A15 IrNb3, at the r2SCAN equilibrium geometry / HSE06 + Boltzmann transport with a constant mean free path (remark: the same calculation in r2SCAN missed its lab check; the mean Hall coefficient's sign depends on the scattering that is assumed) / ordinary low-field Hall coefficient R_H at 295 K (negative for electrons): 0.821 ×10⁻¹⁰ m³/C
GaNiZr in #189, at the r2SCAN equilibrium geometry / HSE06 + Boltzmann transport with a constant relaxation time (remark: the same calculation in r2SCAN missed its lab check on Hall coefficients for a constant mean free path; so anisotropic that a polycrystal's value can lie far from the mean; numerically unsure, as it hardly conducts in one direction) / ordinary R_H at 295 K (H ∥ a, low-field limit, negative if electron-like): -1.36 ×10⁻¹⁰ m³/C / low-field ordinary Hall coefficient R_H at 295 K for B ∥ c: 27.3 ×10⁻¹⁰ m³/C / ordinary Hall effect (OHE) coefficient averaged over orientations at 295 K (weak field, negative for electrons): 8.18 ×10⁻¹⁰ m³/C
L10 PtZn in P4/mmm / PBEsol + Boltzmann transport with electron-phonon scattering (remark: the same calculation in r2SCAN missed its lab check on Hall coefficients for a constant mean free path) / ordinary R_H at 295 K (H ∥ a, low-field limit, negative if electron-like): 0.028 ×10⁻¹⁰ m³/C / low-field ordinary Hall coefficient R_H at 295 K for B ∥ c: 2.08 ×10⁻¹⁰ m³/C / ordinary Hall effect (OHE) coefficient averaged over orientations at 295 K (weak field, negative for electrons): 0.710 ×10⁻¹⁰ m³/C / Hall mobility μ_H limited by electron-phonon scattering (T = 295 K, from orientationally averaged quantities): 24 cm²/(V s)
hexagonal close-packed lead, at the r2SCAN equilibrium geometry / HSE06 + Boltzmann transport with a constant relaxation time (remark: the same calculation in r2SCAN missed its lab check on Hall coefficients for a constant mean free path; a component's sign depends on the scattering that is assumed) / ordinary R_H at 295 K (H ∥ a, low-field limit, negative if electron-like): -0.179 ×10⁻¹⁰ m³/C / low-field ordinary Hall coefficient R_H at 295 K for B ∥ c: 0.143 ×10⁻¹⁰ m³/C / ordinary Hall effect (OHE) coefficient averaged over orientations at 295 K (weak field, negative for electrons): -0.072 ×10⁻¹⁰ m³/C
hexagonal dinickel phosphide, at the r2SCAN equilibrium geometry / LAK + Boltzmann transport with a constant mean free path (remark: the same calculation in r2SCAN missed its lab check; a component's sign depends on the scattering that is assumed) / ordinary R_H at 295 K (H ∥ a, low-field limit, negative if electron-like): 1.85 ×10⁻¹⁰ m³/C / low-field ordinary Hall coefficient R_H at 295 K for B ∥ c: 2.09 ×10⁻¹⁰ m³/C / ordinary Hall effect (OHE) coefficient averaged over orientations at 295 K (weak field, negative for electrons): 1.93 ×10⁻¹⁰ m³/C
LaRhSi3 in I4mm, r2SCAN structure / r²SCAN + spin-orbit coupling + Boltzmann transport with a constant mean free path (remark: the same calculation in r2SCAN missed its lab check) / ordinary R_H at 295 K (H ∥ a, low-field limit, negative if electron-like): 0.490 ×10⁻¹⁰ m³/C / low-field ordinary Hall coefficient R_H at 295 K for B ∥ c: 2.27 ×10⁻¹⁰ m³/C / ordinary Hall effect (OHE) coefficient averaged over orientations at 295 K (weak field, negative for electrons): 1.08 ×10⁻¹⁰ m³/C
InP3 (indium triphosphide) in #166, at the r2SCAN equilibrium geometry / r²SCAN + Boltzmann transport with a constant relaxation time (remark: this method missed its lab check on Hall coefficients for a constant mean free path; the mean Hall coefficient's sign depends on the scattering that is assumed) / ordinary R_H at 295 K (H ∥ a, low-field limit, negative if electron-like): -72.0 ×10⁻¹⁰ m³/C / low-field ordinary Hall coefficient R_H at 295 K for B ∥ c: -65.7 ×10⁻¹⁰ m³/C / ordinary Hall effect (OHE) coefficient averaged over orientations at 295 K (weak field, negative for electrons): -69.9 ×10⁻¹⁰ m³/C
blue gold (In2Au), at the r2SCAN equilibrium geometry / HSE06 + Boltzmann transport with a constant relaxation time (remark: the same calculation in r2SCAN missed its lab check on Hall coefficients for a constant mean free path) / ordinary low-field Hall coefficient R_H at 295 K (negative for electrons): 1.06 ×10⁻¹⁰ m³/C
Lu3Cu4Si4 in Immm, r2SCAN structure, axes a < b < c / HSE06 + Boltzmann transport with a constant mean free path (remark: the same calculation in r2SCAN missed its lab check; a component's sign depends on the scattering that is assumed; so anisotropic that a polycrystal's value can lie far from the mean) / ordinary R_H at 295 K (H ∥ a, low-field limit, negative if electron-like): 4.29 ×10⁻¹⁰ m³/C / low-field Hall coefficient R_0 for H ∥ b at T = 295 K: 3.25 ×10⁻¹⁰ m³/C / low-field ordinary Hall coefficient R_H at 295 K for B ∥ c: 10.8 ×10⁻¹⁰ m³/C / ordinary Hall effect (OHE) coefficient averaged over orientations at 295 K (weak field, negative for electrons): 6.12 ×10⁻¹⁰ m³/C
Pd4Lu3 in #148, at the r2SCAN equilibrium geometry / HSE06 + Boltzmann transport with a constant relaxation time (remark: the same calculation in r2SCAN missed its lab check on Hall coefficients for a constant mean free path; the mean Hall coefficient's sign depends on the scattering that is assumed) / ordinary R_H at 295 K (H ∥ a, low-field limit, negative if electron-like): -1.16 ×10⁻¹⁰ m³/C / low-field ordinary Hall coefficient R_H at 295 K for B ∥ c: -1.69 ×10⁻¹⁰ m³/C / ordinary Hall effect (OHE) coefficient averaged over orientations at 295 K (weak field, negative for electrons): -1.34 ×10⁻¹⁰ m³/C
TaNi3 in Pmmn, r2SCAN structure, axes a < c < b / r²SCAN + spin-orbit coupling + Boltzmann transport with a constant mean free path (remark: the same calculation in r2SCAN missed its lab check; so anisotropic that a polycrystal's value can lie far from the mean) / ordinary R_H at 295 K (H ∥ a, low-field limit, negative if electron-like): 3.19 ×10⁻¹⁰ m³/C / low-field Hall coefficient R_0 for H ∥ b at T = 295 K: -0.333 ×10⁻¹⁰ m³/C / low-field ordinary Hall coefficient R_H at 295 K for B ∥ c: 0.118 ×10⁻¹⁰ m³/C / ordinary Hall effect (OHE) coefficient averaged over orientations at 295 K (weak field, negative for electrons): 0.992 ×10⁻¹⁰ m³/C
Be12Co in #139, at the r2SCAN equilibrium geometry / PBEsol + Boltzmann transport with a constant mean free path (remark: the same calculation in r2SCAN missed its lab check) / ordinary R_H at 295 K (H ∥ a, low-field limit, negative if electron-like): 4.84 ×10⁻¹⁰ m³/C / low-field ordinary Hall coefficient R_H at 295 K for B ∥ c: -4.35 ×10⁻¹⁰ m³/C / ordinary Hall effect (OHE) coefficient averaged over orientations at 295 K (weak field, negative for electrons): 1.77 ×10⁻¹⁰ m³/C